Calculated properties

Calculations on Sn$_2$CuAu (space group P$\bar{3}$m1, trigonal) with PET-MAD-S 1.6 (machine-learned potential) yield a shear modulus (Hill average) of 27.61 GPa, a Young's modulus (Hill average) of 74.51 GPa, an elastic constant C11 of 111.1 GPa, an elastic constant C12 of 71.70 GPa, an elastic constant C13 of 56.22 GPa and an elastic constant C33 of 154.3 GPa.